Simulation summary

| Formula | Symmetry | System | Theory | Remark | Result |
|---|---|---|---|---|---|
| orthorhombic Au2GeTe3 | Imm2 | - | DFT (LDA) | - | average DOS within approximately ±0.2 eV of the Fermi level 0.274 states/eV per atom |
| tetragonal ZnPt4Co | P4/mmm | - | DFT (r2SCAN) | - | unit cell dimension a 2.751 angstrom; c-axis length 11.30 angstrom; ρ_calc 17.56 g/cm3; ⟨d_NN⟩ 2.640 angstrom; Zn–neighbour distance averaged over the 12 closest atoms 2.687 angstrom |
| orthorhombic Pb3Sn2Si3 | Cmm2 | (001) biaxial strain, ε = -0.5% | DFT-PBEsol | - | average DOS within approximately ±0.2 eV of the Fermi level 0.195 states/eV per atom; strain energy 0.288 meV/atom; ⟨σ_∥⟩ (tension positive) -0.281 GPa |
| tetragonal Ga2CdSiAs4 | I-42m | - | DFT (r2SCAN) | - | V/N 23.4 Å3/atom |
| Na2PbBr4 | Cmmm | - | DFT (r2SCAN) | without LO-TO splitting | top zone-centre optical mode 174 cm^-1 |
| cubic ZnCuTiMg | F-43m | - | DFT (r2SCAN) | - | lowest q = 0 optical phonon frequency ν_opt (minus sign if imaginary) 127.2 cm^-1 |
| orthorhombic In2RhIr | Pmmm | - | DFT-PBEsol | - | lowest q = 0 optical phonon frequency ν_opt (minus sign if imaginary) 98.30 cm^-1; total EPC strength λ 0.199; electron mean free path (EMFP) at 300 K 28.32 nm |
| monoclinic Sb4TeSe5 | Cm | - | AM05 | doubtful: the gap is so narrow that the bands may be inverted | direction-averaged hole mass m_h (harmonic mean) 0.215 m₀ |